With HSE06 on r²SCAN geometries, we obtain for an O atom (bonded to 1 In and 2 Ga; 2.55 Å from the defect) at an O vacancy (charge +2; the missing O was bonded to 2 Ga and 3 Zn; nearest metals Zn at 2.1 Å, Ga at 2.2 Å, Zn at 2.4 Å, Zn at 2.4 Å and Ga at 2.8 Å) in amorphous InGaZnO4 with a low mass density of 5.53 g cm⁻³ (remark: such values missed their lab check; a learned potential made the glass; includes a lasting rearrangement of the glass) a C_Q (e²qQ/h) of ¹⁷O of 5.17 MHz.